{"compound": "Ti3Ta3Si4", "space_group": "Amm2", "method": "DFT (PBEsol)", "formation energy [eV per atom]": -0.79}
{"compound": "LaZnSi", "space_group": "Imma", "method": "vdW-DF2", "remark": "doubtful: it includes the strain energy of another functional's geometry", "formation energy [eV per atom]": -0.46}
{"compound": "In2H2O2SeS", "space_group": "Pm", "method": "r2SCAN+D3(BJ)-ATM", "remark": "doubtful: it includes the strain energy of another functional's geometry", "formation energy [eV per atom]": -1.12}
{"compound": "WN", "space_group": "P63/mmc", "method": "RPA@r2SCAN", "formation energy [eV per atom]": -0.20, "measured": "WN (δ, WC-type, P-6m2): formation enthalpy -0.127 eV/atom (298 K)"}
{"compound": "Ti6IrPd", "space_group": "I4/mmm", "method": "DFT (PBEsol)", "formation energy [eV per atom]": -0.42}
{"compound": "ZnTa2N4", "space_group": "Fd-3m", "method": "r2SCAN meta-GGA", "formation energy [eV per atom]": -0.99}
{"compound": "Al3GaS4Te2", "space_group": "Cm", "method": "revTPSS", "remark": "doubtful: it includes the strain energy of another functional's geometry", "formation energy [eV per atom]": -0.71}
{"compound": "Rb2AuCuTe2", "space_group": "C2/m", "method": "HSE06 hybrid DFT", "formation energy [eV per atom]": -0.76}
{"compound": "Ti3Co2Ir3", "space_group": "P-62m", "method": "DFT-LDA", "remark": "doubtful: it includes the strain energy of another functional's geometry", "formation energy [eV per atom]": -0.60}
{"compound": "Mg6NbV2Pb3", "space_group": "C2/m", "method": "HSE06 hybrid DFT", "formation energy [eV per atom]": -0.03}
{"compound": "YTi2Mn3", "space_group": "P4/mmm", "method": "mBEEF", "remark": "doubtful: the cell isn't fully relaxed", "formation energy [eV per atom]": -0.04}
{"compound": "SrCa3Rh4Sn4", "space_group": "I4mm", "method": "SevenNet-l3i5 (machine-learned potential)", "formation energy [eV per atom]": -0.69}
{"compound": "CdPtSn", "space_group": "F-43m", "method": "HSE06 hybrid DFT", "remark": "doubtful: it includes the strain energy of another functional's geometry", "formation energy [eV per atom]": -0.49}
{"compound": "Li4ZnAs2", "space_group": "R-3m", "method": "PET-MAD-S 1.6 (machine-learned potential)", "formation energy [eV per atom]": -0.68}
{"compound": "KTaF6", "space_group": "Fm-3m", "method": "MS-B86bl", "formation energy [eV per atom]": -3.13}
{"compound": "AgCuHgSnTe4", "space_group": "I-4", "method": "optPBE-vdW", "formation energy [eV per atom]": -0.12}
{"compound": "Mg3Rh2Cu", "space_group": "Cmmm", "method": "r2SCAN+rVV10", "formation energy [eV per atom]": -0.37}
{"compound": "MgCu2In2S5", "space_group": "Cm", "method": "r2SCAN meta-GGA", "formation energy [eV per atom]": -0.84}
{"compound": "RuIrGeSi", "space_group": "P4mm", "method": "RPA@r2SCAN", "formation energy [eV per atom]": -0.26}
{"compound": "Au2N2C2SO", "space_group": "Pm", "method": "DFT-LDA", "remark": "doubtful: it relaxed to a cell whose proportions differ from the given one's by over 8%", "formation energy [eV per atom]": 0.07}
{"compound": "Ca3HfZr2Sb6", "space_group": "Cm", "method": "r2SCAN meta-GGA", "formation energy [eV per atom]": -0.91}
{"compound": "NbWTe4", "space_group": "P2/m", "method": "DFT (PBEsol)", "remark": "doubtful: it includes the strain energy of another functional's geometry", "formation energy [eV per atom]": -0.10}
{"compound": "TaRhAgCu", "space_group": "F-43m", "method": "AM05", "formation energy [eV per atom]": 0.10}
{"compound": "Ta2NbWGe2Si6", "space_group": "I4mm", "method": "HSE06 hybrid DFT", "formation energy [eV per atom]": -0.36}
{"compound": "PbSnS2", "space_group": "C2/m", "method": "SOGGA11", "formation energy [eV per atom]": -0.39}
{"compound": "RbLiZnS2", "space_group": "C2/c", "method": "DFT-LDA", "formation energy [eV per atom]": -1.22}
{"compound": "SnPtS3Se", "space_group": "Cm", "method": "RPA@r2SCAN", "formation energy [eV per atom]": -0.51}
{"compound": "CaY2SbN", "space_group": "P4/mmm", "method": "HSE06 hybrid DFT", "remark": "doubtful: it includes the strain energy of another functional's geometry", "formation energy [eV per atom]": -1.10}
{"compound": "Ti5Mo", "space_group": "P4/mmm", "method": "PET-OMat-S (machine-learned potential)", "formation energy [eV per atom]": 0.02}
{"compound": "Ga3As2Sb", "space_group": "P3m1", "method": "DFT (PBEsol)", "formation energy [eV per atom]": -0.22}
{"compound": "Pb3GeO4", "space_group": "I4mm", "method": "MACE-MPA-0 (machine-learned potential)", "formation energy [eV per atom]": -1.26}
{"compound": "MgGaAlS3Te", "space_group": "P1", "method": "HSE06 hybrid DFT", "formation energy [eV per atom]": -1.04}